1. Ga2SeS (space group P-6m2): r2SCAN+D4 volume 23.1 Å^3/atom
2. MoN(11-20) slab (space group P63/mmc), 5.6 Å thin film: DFT (LDA) surface energy 2.83 J/m2
3. Zn3CdSe4 (space group P-43m): DFT-PBE bulk elastic modulus 53 GPa
4. Zr2Ti2C3N (space group R3m), Nb substituting for Ti (next to 6 C), 12.5% Nb: revTPSS DOS within ~0.4 eV of EF 0.237 states/eV per atom